{"compound": "ZnTe", "system": "cadmium substituting for zinc, charge-neutral", "method": "hybrid DFT (HSE06)", "remark": "a lower structure may have been missed; this charge state may not be the stable one", "diagonal element of the isotropic on-site force-constant matrix of Cd [eV/Å²]": 5.4}
{"compound": "3C-SiC", "space_group": "F-43m", "system": "Cd on C's site, charge +1, 3 unpaired electrons", "method": "hybrid DFT (HSE06)", "remark": "its small supercell probably lowers the symmetry; from a small supercell, whose images affect the defect strongly", "diagonal element of the isotropic on-site force-constant matrix of Cd [eV/Å²]": 16.6}
{"compound": "Ge", "system": "substitutional cadmium atom, in the q = -2 charge state", "method": "DFT (PBEsol)", "remark": "the host's gap nearly or wholly closes in this functional; sensitive to a small gap between the defect's levels", "diagonal element of the isotropic on-site force-constant matrix of Cd [eV/Å²]": 8.7}